When a neutral Si vacancy in C54 titanium disilicide [Fddd] (under +2.4% of biaxial strain in the (001) plane, 36-atom cell) is calculated with PBE, the N(E) within ~0.4 eV of E$_F$ is 0.461 states/eV per atom.
When As incorporated on the S sublattice (site 1 of 4) in ordered Na$_{0.5}$Li$_{0.5}$MnS$_2$ [Pmm2] (12.5% As) is calculated with PBE (remark: not the ground state), the N(E) within ~0.4 eV of E$_F$ is 0.267 states/eV per atom, the near-E$_F$ spin polarization is 50.00 %, the net spin magnetic moment per cell is 15 Bohr magnetons and the largest local magnetic moment (spin contribution) is 3.578 Bohr magnetons.
When ordered TaMoS$_{2.5}$Se$_{1.5}$ [Pm] is calculated with PBE+D3(BJ) (remark: doubtful), the N(E) within ~0.4 eV of E$_F$ is 0.457 states/eV per atom.
When a free-standing 2D crystal of Ta$_3$Te$_5$S is calculated with PBEsol, the N(E) within ~0.4 eV of E$_F$ is 0.561 states/eV per atom.